A Sn_As center in As1 Cd1 Cs1 Se3 (P21/c) (growth conditions most conducive to defect formation) was studied in r²SCAN+rVV10 with HSE06 band edges, where its energy of formation for net charge +1 with the electron chemical potential at the VBM equals 0.30 eV, its energy of formation for net charge 0 with the electron chemical potential at the VBM equals 0.81 eV and its energy of formation for net charge -1 with the electron chemical potential at the VBM equals 2.06 eV.

Within r²SCAN with HSE06 band edges, a Cd_Zn center in Cd1 Ge2 P4 Zn1 (I-4) (growth conditions most conducive to defect formation) is found to have a midgap formation energy of 0.01 eV.

Within HSE06, a (11-1) slab of La2 O9 Ti3 (C2/m) (top layer a half layer of O, then LaTi2O2, 4 O and La2Ti2O2, from the bulk band edges) is found to have an electron affinity (EA) of 4.03 eV.

Within r²SCAN with HSE06 band edges, an O_i center in Mg3 O4 Zn1 (Pmmm) (growth conditions most conducive to defect formation) is found to have a midgap formation energy of 3.57 eV.